Within r2SCAN, Cu2In5O4Cl4 (Pmmn) is found to have a net moment of 0.00 μB/atom.

Within r2SCAN+rVV10, cubic hafnium molybdate (P2_13) is found to have a net moment of 0.00 μB/atom.

Pd3Au2Cd (P-3m1) was studied in r2SCAN, where its net moment equals 0.00 μB/atom.

Ba4GaSb3O12 (I41/amd) was studied in r2SCAN+rVV10, where its net moment equals 0.00 μB/atom.

Pd2Au3 (C2/m) was studied in r2SCAN, where its net moment equals 0.00 μB/atom.

NaTlS (Pnma) was studied in r2SCAN, where its net moment equals 0.00 μB/atom.

Within r2SCAN, Ca4In2Te5 (R-3m) is found to have a net moment of 0.00 μB/atom.

Within r2SCAN, Cu3Au3Nb2Se8 (R3m) is found to have a net moment of 0.00 μB/atom.